First-principles data

r²SCAN+rVV10 run on MnGe3S8F48 (C2/m) (remark: the magnetic order is undecided) finished: maximum local magnetic moment = 2.44 Bohr magnetons, magnetization = 0.04 T, energy gain of the FM state over the most stable alternative spin configuration = 0.0 meV per magnetic atom
DFT (r2SCAN) run on copper aluminum oxide (Cu6AlO8) (Immm) (remark: the magnetic order is undecided) finished: maximum local magnetic moment = 0.58 Bohr magnetons, magnetization = 0.06 T, Fermi-level spin polarization magnitude = 91 %, energy gain of the FM state over the most stable alternative spin configuration = -65 meV per magnetic atom
DFT (r2SCAN) run on gadolinium lutetium molybdenum oxide (Gd7LuMo12O48) (Cm) (remark: the magnetic order is undecided) finished: maximum local magnetic moment = 6.86 Bohr magnetons, magnetization = 0.07 T, energy gain of the FM state over the most stable alternative spin configuration = 0.0 meV per magnetic atom
r²SCAN+U run on NiCd2TeO6 (P2_1/c) finished: maximum local magnetic moment = 1.72 Bohr magnetons, magnetization = 0.00 T, energy gain of the FM state over the most stable alternative spin configuration = -4 meV per magnetic atom